Calculated properties

- wurtzite GaN (P63mc), beryllium at the gallium position neighboring lithium at an interstitial site, charge 0, atom: Be with 4 N at 1.70 to 1.97 Å and 1 Li at 2.10 Å, part of the defect: r²SCAN ground-state partial charge on beryllium from Bader analysis 1.70 e
- TaN (P-6m2), beryllium diffusing interstitially: r²SCAN Bader charge on Be at the saddle point 1.27 e, Be magnetic moment at the saddle point 0 Bohr magnetons, relaxation volume at the saddle point 12.0 Å³, d_min(Be-N) at the TS 1.38 Å
- MoP (P-6m2), vacancy-mediated migration of beryllium, on the P sublattice, in a pair with one P vacancy: r²SCAN net atomic charge of Be from Bader analysis, lowest-energy state 1.14 e, μ(Be) in the lowest-energy state 0 Bohr magnetons, relaxation volume Ω_rel of the lowest-energy state -8.7 Å³, d_min(Be-Mo) in the lowest-energy configuration 2.46 Å, d_min(Be-P) in the lowest-energy configuration 3.14 Å
- RhSi (Pnma), beryllium at the silicon position: r²SCAN q_Bader(Be) 1.50 e, μ(Be) 0 Bohr magnetons, relaxation volume -4.0 Å³, nearest Be–Rh separation 2.39 Å, nearest Be–Si separation 2.58 Å
- NbN (P-6m2), interstitial Be: r²SCAN q_Bader(Be) 1.17 e, μ(Be) 0 Bohr magnetons, relaxation volume 6.6 Å³, nearest Be–N separation 1.67 Å
- Cu (Fm-3m), substitutional beryllium: r²SCAN q_Bader(Be) 1.27 e, μ(Be) 0 Bohr magnetons, nearest Be–Cu separation 2.49 Å